DFT results

At the r²SCAN shifted to the HSE06 gap level, CaPb2As2O6 (C2/m) shows a refractive index at 589 nm (along b) of 2.24, a refractive index at 589 nm (nearly perpendicular to the bc plane) of 2.32 and a refractive index at 589 nm (at 3° from c) of 2.47.
At the r²SCAN level, Ti5Mn2Ga (I4/mmm) shows a reflectance (450 nm) of 53 %, a reflectance (550 nm) of 55 %, a reflectance (633 nm) of 54 % and a reflectance (650 nm) of 55 %.
At the r²SCAN+rVV10 level, Cs5I4F (I4) shows a theoretical least direct gap with spin-orbit coupling of 3.98 eV.
According to r²SCAN, Ba3Au4Zn2In2 (P-3m1) has a states at the Fermi level per eV per atom of its element (Ba 5d) of 0.78, a states at the Fermi level per eV per atom of its element (Au 5d) of 0.058, a states at the Fermi level per eV per atom of its element (Zn 3d) of 0.004, a states at the Fermi level per eV per atom of its element (In 5s) of 0.074 and a states at the Fermi level per eV per atom of its element (In 5p) of 0.59.
According to r²SCAN+rVV10, KCu2NbSe4 (Ama2) has a distance to the next valence band of 0.00 eV.
According to r²SCAN, Sc2WC2 (C2/c) has a field gradient Vzz (W) of -28.2 ×10²¹ V/m², a field gradient's asymmetry (W) of 0.49, a field gradient Vzz (C) of 1.30 ×10²¹ V/m² and a field gradient's asymmetry (C) of 0.58.
At the r²SCAN with spin–orbit coupling level, KMn(SO4)2 (C2/m) shows a magnetic anisotropy constant of 0.68 MJ/m³ and a magnetic anisotropy energy of 0.72 meV per magnetic atom.
At the r²SCAN level, Cu8ZnGe2 (Immm) shows an electrons per atom (filled shells, Cu 3d) of 9.8, a band centre from the Fermi level (filled shells, Cu 3d) of -3.35 eV, an electrons per atom (filled shells, Zn 3d) of 10, a band centre from the Fermi level (filled shells, Zn 3d) of -7.65 eV, an electrons per atom (filled shells, Ge 4s) of 1.6 and a band centre from the Fermi level (filled shells, Ge 4s) of -9.35 eV.
At the r²SCAN level, V6FeCo (P4/mmm) shows an interband ε2 (3 eV) of 21 and an interband ε2 (5 eV) of 10.
At the r²SCAN+rVV10 level, Ba2ZnSbAs (P21/m) shows a bulk modulus of 32 GPa.
According to r²SCAN+rVV10, BiIrI6 (C2) has an energy above hull of 48 meV/atom, a cohesive energy of 2.67 eV/atom, a density of 6.25 g/cm³ and a formation energy with spin-orbit coupling of -0.258 eV/atom.
At the r²SCAN+rVV10 level, AuSnBi2 (P4/nmm) shows a width of hyperbolic range of 0.00 eV and a mean interband ε2 from 800 to 2500 nm of 47.